Simulation summary

We ran r²SCAN on zinc impurity at the (10-12)[1-210] symmetric tilt boundary in hexagonal close-packed ruthenium (Ru-site substitution, d = 1.9 Å from the GB plane, GB area per solute 0.69 nm²) (remark: this method missed its lab check) and found that its segregation energy from a substitutional site in bulk Ru (negative if bound) is -0.27 eV.